{"formula": "Ge₂PoO₆", "sg": "P-31m, no. 162", "xc": "a fit to the RPA's screening (on r2SCAN's bands)", "inverse screening length [Å⁻¹]": 1.42}
{"formula": "RbNa3TiS4", "sg": "R3m", "xc": "a fit to the RPA's screening (on r2SCAN's bands)", "inverse screening length [Å⁻¹]": 1.11}
{"formula": "PbICl", "sg": "Pnma", "xc": "a fit to the RPA's screening (on r2SCAN's bands)", "inverse screening length [Å⁻¹]": 1.21}
{"formula": "CsLaO₂", "sg": "P6₃/mmc, no. 194", "xc": "a fit to the RPA's screening (on r2SCAN's bands)", "inverse screening length [Å⁻¹]": 1.33}
{"formula": "CdGe2S4", "sg": "I-4", "xc": "a fit to the RPA's screening (on r2SCAN's bands)", "inverse screening length [Å⁻¹]": 1.23}
{"formula": "KSbP₂S₆", "sg": "P2₁, no. 4", "xc": "a fit to the RPA's screening (on r2SCAN's bands)", "inverse screening length [Å⁻¹]": 1.23}
{"formula": "CdZn₂PBr₃", "sg": "Pm, no. 6", "xc": "a fit to the RPA's screening (on r2SCAN's bands)", "inverse screening length [Å⁻¹]": 1.19}
{"formula": "Sr₃SnS₄", "sg": "R3m, no. 160", "xc": "a fit to the RPA's screening (on r2SCAN's bands)", "inverse screening length [Å⁻¹]": 1.20}
{"formula": "KCuSe", "sg": "P6₃/mmc, no. 194", "xc": "a fit to the RPA's screening (on r2SCAN's bands)", "inverse screening length [Å⁻¹]": 1.20}
{"formula": "BeTh₂O₄Se", "sg": "Pbcm, no. 57", "xc": "a fit to the RPA's screening (on r2SCAN's bands)", "inverse screening length [Å⁻¹]": 1.40}
{"formula": "In3Si2H2S3", "sg": "P21/m", "xc": "a fit to the RPA's screening (on r2SCAN's bands)", "inverse screening length [Å⁻¹]": 1.17}
{"formula": "NaAlSe₂", "sg": "I4/mcm, no. 140", "xc": "a fit to the RPA's screening (on r2SCAN's bands)", "inverse screening length [Å⁻¹]": 1.18}
{"formula": "SnAs₂S", "sg": "Pmn2₁, no. 31", "xc": "a fit to the RPA's screening (on r2SCAN's bands)", "inverse screening length [Å⁻¹]": 1.22}
{"formula": "TlYTe2", "sg": "R-3m", "xc": "a fit to the RPA's screening (on r2SCAN's bands)", "inverse screening length [Å⁻¹]": 1.17}
{"formula": "K₂Hg₅Se₆", "sg": "P1, no. 1", "xc": "a fit to the RPA's screening (on r2SCAN's bands)", "inverse screening length [Å⁻¹]": 1.18}
{"formula": "Te2O5", "sg": "P21", "xc": "a fit to the RPA's screening (on r2SCAN's bands)", "inverse screening length [Å⁻¹]": 1.33}
{"formula": "NaSb₃O₄I₂", "sg": "P1, no. 1", "xc": "a fit to the RPA's screening (on r2SCAN's bands)", "inverse screening length [Å⁻¹]": 1.20}
{"formula": "2H-GaSb", "xc": "a fit to the RPA's screening (on r2SCAN's bands)", "inverse screening length [Å⁻¹]": 1.17}
{"formula": "Cd₂PI", "sg": "I-42d, no. 122", "xc": "a fit to the RPA's screening (on r2SCAN's bands)", "inverse screening length [Å⁻¹]": 1.15}
{"formula": "LiBeAs", "sg": "P4/nmm", "xc": "a fit to the RPA's screening (on r2SCAN's bands)", "inverse screening length [Å⁻¹]": 1.22}
{"formula": "TlAuBr4", "sg": "I4/mcm", "xc": "a fit to the RPA's screening (on r2SCAN's bands)", "inverse screening length [Å⁻¹]": 1.13}
{"formula": "Ga₂BAs₃O₁₂", "sg": "C2, no. 5", "xc": "a fit to the RPA's screening (on r2SCAN's bands)", "inverse screening length [Å⁻¹]": 1.31}
{"formula": "KAuTe", "sg": "Pmma, no. 51", "xc": "a fit to the RPA's screening (on r2SCAN's bands)", "inverse screening length [Å⁻¹]": 1.12}
{"formula": "K₂VF₇", "sg": "Cmme, no. 67", "xc": "a fit to the RPA's screening (on r2SCAN's bands)", "inverse screening length [Å⁻¹]": 1.38}